crystal, case, functional, remark, log10 of the prefactor of the reaction from the adsorbed state in s⁻¹ (250 °C), log10 of the rate constant of the reaction from the adsorbed state in s⁻¹ (250 °C)
"SiO2 (amorphous, dried, strained exposed Si, 1.4 free OH/nm²)", "reaction Mo(CO)6 → MoC6O6* (in which the surface's Si-O bond parts), A = 1.45 nm², P = 10 Pa", transition-state theory on r2SCAN+rVV10, this method missed its lab check on sticking probabilities; one patch of a glass that a learned potential made; the slab has a lower form; with estimated vibrations, 13.4, 0.0